Computed values

r²SCAN run on copper (Fm-3m), cleavage along a (111) plane doped with W at Cu sites, W areal density 4.52 nm⁻², i.e. 1 per 4 in-plane primitive cells, uncharged cell, interlayer spacing 2.06 Å at the cut finished: rigid decohesion energy at an opening of 2.2 Å = 3.134 J/m2, rigid separation energy in the large-separation limit = 3.405 J/m2